First-principles data

t-phase ZrO2 (space group P42/nmc) with 6.25 cation% Gd and 6.25 cation% Nb, cell and ions relaxed to zero stress, single Zr28Gd2Nb2O64 SQS cell | r2SCAN+rVV10 | mass density ρ 6.245 g/cm³ | effective frequency of the polar lattice vibrations 220 1/cm
gaseous SO2F2, name: sulfuryl fluoride | binary-encounter-Bethe (BEB) theory on Hartree-Fock orbitals with an ωB97M-V threshold (remark: not checked against measurements) | total electron-impact ionization cross section Q_ion(200 eV) 5.70 Å² | total electron-impact ionization cross section Q_ion(500 eV) 3.78 Å² | total electron-impact ionization cross section Q_ion(1000 eV) 2.41 Å²
lanthanum disilicide in I4_1/amd, Si-rich by 0.2 at.% | RPBE + transition-state theory with r2SCAN vibrations (remark: the same calculation in r2SCAN missed its lab check on diffusion in compounds; leaves out a mechanism that could be faster; a lower path may exist) | Arrhenius activation energy of the c-axis mass-transport diffusion coefficient of complete formula units (not a tracer coefficient) at 300 °C 2.78 eV | log10 D_c of whole formula units (D_c in cm²/s, net transport along c, not tracer) at 100 °C -38.9 | log10 D_c of whole formula units (D_c in cm²/s, net transport along c, not tracer) at 300 °C -25.7 | log10 D_c of whole formula units (D_c in cm²/s, net transport along c, not tracer) at 400 °C -22.1
gaseous BaI, name: barium monoiodide | ωB97M-V//ωB97X-D3(BJ) (remark: not checked against measurements; the neutral has a lower form; probably a little low, as the bonds to iodine come out too short) | EA_vert 1.01 eV